Calculated properties

Formula & Symmetry & Theory & Remark & Net moment [μB per atom] \\
\hline
IrO2Tl & No. 166 & HSE06+D3 & - & 0.00 \\
KNa(NO3)2 & R-3 & DFT (r2SCAN) & - & 0.00 \\
Ca2Co3O7 & No. 12 & DFT (r2SCAN) & the magnetic order is undecided & 0.00 \\
Cu2F6Li & No. 5 & DFT (r2SCAN) & - & 0.33 \\
B2H8LiNa & No. 156 & hybrid DFT (HSE06) & - & 0.00 \\
Li3Si & No. 65 & DFT (PBE) & - & 0.00 \\
Ta3GeC & Cmcm & DFT (r2SCAN) & - & 0.00 \\
C12ClF5Pb3 & No. 1 & r2SCAN+rVV10 & - & 0.00 \\
HNaS & No. 11 & DFT (r2SCAN) & - & 0.00 \\
AsLiV & No. 129 & DFT (r2SCAN) & - & 0.00 \\
KCuMn2O6 & C2/m & r2SCAN+U & - & 0.00 \\
Bi2Se4Zn & No. 227 & DFT (r2SCAN) & - & 0.00 \\
Bi2BrNdO4 & No. 123 & DFT (PBE) & 4f moments left out & 0.00 \\
BaCuScS3 & Cmcm & DFT (PBE) & - & 0.00 \\
Li4BeN2 & R-3m & DFT (r2SCAN) & - & 0.00 \\
C2GaTa3 & No. 164 & DFT (r2SCAN) & - & 0.00 \\
AlLaMn & No. 38 & DFT (r2SCAN) & - & 0.34 \\
AsCs2K & No. 216 & DFT (r2SCAN) & - & 0.00 \\
Cs2O3Te & No. 150 & DFT (r2SCAN) & - & 0.00 \\
Ba2CuO6Re & No. 160 & DFT (r2SCAN) & - & 0.00 \\
I3SSbTe4 & No. 11 & r2SCAN+D4 & - & 0.00 \\
CaC2 & R-3m & DFT (r2SCAN) & - & 0.00 \\
NaO3Tc & No. 62 & DFT (PBE) & - & 0.00 \\
AgBiI4 & No. 74 & r2SCAN+rVV10 & - & 0.00 \\